First-principles data

monoclinic HfO₂ (space group P2₁/c), nitrogen-yttrium pair (NO–YHf), q = -1, S = 1/2, 4-fold coordinated O site with a mean Hf–O distance of 2.20 Å, approximate C1 symmetry by r2SCAN on HSE06 geometries (remark: this charge is never the stable one) → total spin population on the Hf atoms -0.01 electrons, total spin population on the N atoms 0.79 electrons, total spin population on the O atoms 0.19 electrons, total spin population on the Y atoms 0.03 electrons